Calculated properties

When dissolved Fe in ZrN (zirconium nitride) [Fm-3m, No. 225] (chemical potentials bounded by the elemental phases or spontaneous vacancy formation, competing compounds not considered) is calculated with RPBE on r2SCAN geometries (remark: the same calculation in r2SCAN missed its lab check), the equilibrium activation energy of diffusion by Zr vacancies, from its most stable site (Zr-rich) is 4.92 eV, the equilibrium activation energy of diffusion by N vacancies, from its most stable site (Zr-rich) is 2.47 eV, the equilibrium activation energy of diffusion by Zr vacancies, from its most stable site (N-rich) is 2.63 eV and the equilibrium activation energy of diffusion by N vacancies, from its most stable site (N-rich) is 8.06 eV.